Simulation summary

## AlIr [Pm-3m], free-standing (110) nanofilm (thickness 1.06 nm), 5 atomic planes, ordered array of 7.9 Cl adatoms per nm² on the upper surface
PBEsol on rescaled r2SCAN geometries results
DOS(EF) normalised by the number of atoms in the conductor: 0.292 states/(eV atom)

## AsNb [I41md], free-standing (100) nanofilm (thickness 0.69 nm), 4 atomic planes, ordered array of 2.4 H adatoms per nm² on the upper surface
RPBE on rescaled r2SCAN geometries results
remark: a slightly lower magnetic state may exist
DOS(EF) normalised by the number of atoms in the conductor: 0.739 states/(eV atom)